Li2BeGeO4 in I-4, tetragonal, O vacancy
functional: the study of a defect in HSE06 (with r²SCAN+rVV10's lattice and size correction)
defect's donor level by HSE06, below the conduction-band bottom: 3.97 eV
defect's deepest level by HSE06, from the nearer band edge: 2.67 eV